{"formula": "H interstitial near the Al2O3/GaN(0001) interface", "case": "z = 0.6 Å into the a-Al2O3 from interface 1, GaN Ga face (0001) against amorphous Al2O3, coordination 1 O (q = +1) and 1 Al (q = -1)", "xc": "TASK", "remark": "one site in one model; its depth differs with its charge; the same calculation in HSE06 missed its lab check", "energy of the +1/-1 transition level relative to the valence-band edge of GaN [eV]": 2.50}